Computed values

At the r²SCAN+rVV10 level, Al2 Hg3 Li2 Mg2 S9 (P1, #1) shows a shear modulus of 19 GPa and a Young's modulus of 52 GPa.

According to r2SCAN meta-GGA, Ca2 In1 Rh2 (C2/c, #15) has a shear modulus of 28 GPa and a Young's modulus of 75 GPa.

At the r2SCAN meta-GGA level, CaNb2C3 (C2/m) shows a shear modulus of 153 GPa and a Young's modulus of 368 GPa.

According to DFT (PBEsol), B1 Ge15 Nb32 (Cm, #8) has a shear modulus of 101 GPa and a Young's modulus of 258 GPa.

At the r2SCAN meta-GGA level, Bi1 La2 Li1 O6 (P2₁/c, #14) shows a shear modulus of 45.3 GPa and a Young's modulus of 117 GPa.

At the r²SCAN+rVV10 level, Ba2 O1 (P4/nmm, #129) shows a shear modulus of 7 GPa and a Young's modulus of 19 GPa.

According to r2SCAN meta-GGA, Ba1 P2 Re2 (I4/mmm, #139) has a shear modulus of 30 GPa and a Young's modulus of 83 GPa.

According to r2SCAN meta-GGA, Cu1 Se2 (Pa3̄, #205) has a shear modulus of 29 GPa and a Young's modulus of 77 GPa.

At the r2SCAN meta-GGA level, Ni1 Pd3 Sr5 Zn1 (Cmc2₁, #36) shows a shear modulus of 19 GPa and a Young's modulus of 48 GPa.

At the r²SCAN+D4 level, B2 C2 Li1 (R3̄m, #166) shows a shear modulus of 50 GPa and a Young's modulus of 130 GPa.

According to r²SCAN+rVV10, zinc-blende CdS (F4̄3m, #216) has a shear modulus of 16 GPa and a Young's modulus of 44 GPa. As measured, CdS (P63mc) has a shear modulus of 15 GPa and a Young's modulus of 45 GPa.

According to r2SCAN meta-GGA, Ge7 Ir3 (Im3̄m, #229) has a shear modulus of 100 GPa and a Young's modulus of 249 GPa.

According to r2SCAN meta-GGA, Fe1 Pd3 (I4/mmm, #139) has a shear modulus of 62 GPa and a Young's modulus of 166 GPa.

According to r2SCAN meta-GGA, Al1 Be1 Ga1 N4 Si1 (Pc, #7) has a shear modulus of 148 GPa and a Young's modulus of 362 GPa.

According to r2SCAN meta-GGA, Ge1 K1 O5 Ta1 (Pna2₁, #33) has a shear modulus of 47 GPa and a Young's modulus of 115 GPa.

At the r²SCAN+rVV10 level, Ba2 F2 S1 (P3̄m1, #164) shows a shear modulus of 25 GPa and a Young's modulus of 65 GPa.

According to r2SCAN meta-GGA, Ba3 O8 V2 (R3̄m, #166) has a shear modulus of 35 GPa and a Young's modulus of 92 GPa.

According to r2SCAN meta-GGA, Hf2 In1 (P6₃/mmc, #194) has a shear modulus of 53 GPa and a Young's modulus of 137 GPa.

At the r2SCAN meta-GGA level, Cr2 N13 W10 (P4/mbm, #127) shows a shear modulus of 218 GPa and a Young's modulus of 538 GPa.

At the DFT (PBEsol) level, Cl1 Ge7 Sc4 (Cmcm, #63) shows a shear modulus of 55 GPa and a Young's modulus of 136 GPa.

At the r2SCAN meta-GGA level, Ga1 Sc2 Te1 (I4₁/amd, #141) shows a shear modulus of 44 GPa and a Young's modulus of 108 GPa.

At the r2SCAN meta-GGA level, Au3 Be4 Cu1 (R3, #146) shows a shear modulus of 42 GPa and a Young's modulus of 117 GPa.

According to r2SCAN meta-GGA, B1 Be4 P1 S4 (R3m, #160) has a shear modulus of 83 GPa and a Young's modulus of 198 GPa.

According to r2SCAN meta-GGA, Mn8Si3Sb3 (Fmm2) has a shear modulus of 40 GPa and a Young's modulus of 95 GPa.

According to r2SCAN meta-GGA, FeNi2Cu (P4/mmm) has a shear modulus of 80 GPa and a Young's modulus of 211 GPa.

According to r2SCAN meta-GGA, Be1 Ge20 N40 Si10 (Pm, #6) has a shear modulus of 104 GPa and a Young's modulus of 267 GPa.

According to r2SCAN meta-GGA, In2 Pt3 (Pmma, #51) has a shear modulus of 55 GPa and a Young's modulus of 147 GPa.

According to r2SCAN meta-GGA, Cs2 Ge4 O15 Rb2 Ta2 (C2, #5) has a shear modulus of 25 GPa and a Young's modulus of 64 GPa.

At the r²SCAN+rVV10 level, Ca1 In1 N1 (P6₃mc, #186) shows a shear modulus of 37 GPa and a Young's modulus of 94 GPa.

According to r2SCAN meta-GGA, Co2 Sc1 Si2 Zr1 (Pmc2₁, #26) has a shear modulus of 92 GPa and a Young's modulus of 229 GPa.

At the r²SCAN+rVV10 level, Al1 As2 In3 Sb2 (P222₁, #17) shows a shear modulus of 28 GPa and a Young's modulus of 71 GPa.

At the r2SCAN meta-GGA level, Nb3GaSi5 (P3121) shows a shear modulus of 141 GPa and a Young's modulus of 335 GPa.